{"compound": "orthorhombic AlGa2As3(010)", "space_group": "Imm2, No. 44", "system": "12.2 Å film", "method": "HSE06@PBE", "calculated E_g (direct) [eV]": 1.835}
{"compound": "orthorhombic LaSO", "space_group": "Cmce, No. 64", "method": "HSE06@PBE", "calculated E_g (direct) [eV]": 3.146}
{"compound": "NaYF4", "space_group": "R-3m", "system": "(11-20) surface, 7.7 Å film", "method": "HSEsol", "calculated E_g (direct) [eV]": 7.997}
{"compound": "zinc blende cadmium(II) oxide(110)", "system": "14.2 Å film", "method": "HSE06", "calculated E_g (direct) [eV]": 1.318, "experimental value": "bulk CdO (phase not stated): smallest direct gap 2.28 eV (100 K, thermoreflectance)"}
{"compound": "GeTe", "space_group": "Ibam", "system": "sheet, 2 layers", "method": "LDA", "remark": "doubtful: the gap is so narrow that the bands may be crossed or inverted", "calculated E_g (direct) [eV]": 0.290}
{"compound": "GaSb (gallium antimonide)", "system": "(10-10) thin film, about 8 Å thick", "method": "PBEsol", "calculated E_g (direct) [eV]": 0.625}
{"compound": "4H-SnS2", "space_group": "P63mc", "method": "LDA (VWN)", "calculated E_g (direct) [eV]": 1.234, "experimental value": "SnS2 (CdI2 type (C6), P-3m1): smallest direct gap 2.88 eV (direct transition, optical absorption)"}
{"compound": "Li2ScInO4", "space_group": "I-4m2", "system": "(100) surface, 10.6 Å film", "method": "HSE06", "calculated E_g (direct) [eV]": 4.388}